DFT results

Crystal & Case & Theory & Remark & Number of electrons donated by the defect to the bottom electrode's own atoms (Bader analysis) & Bader electron transfer ΔN (defect → top-electrode atoms) & Bader charge on the moved O atom [e] & Insertion depth of the moved O relative to the first metal plane of the electrode [Å] \\
\hline
(001)-oriented polar orthorhombic HfO$_2$ film (space group Pca2_1) between two short-circuited RhAl(110) electrodes & 8 cation planes thick, CsCl-type RhAl strained to fit the film, abrupt single-domain model, polarization counted from cubic fluorite, polarized from bottom to top, with one O moved from the film's outermost layer into the electrode at the top interface, one per 79 Å², neutral cell & r²SCAN+rVV10 & not checked against measurements; an electrode reconstructed & -0.02 & -0.56 & -1.49 & 0.80 \\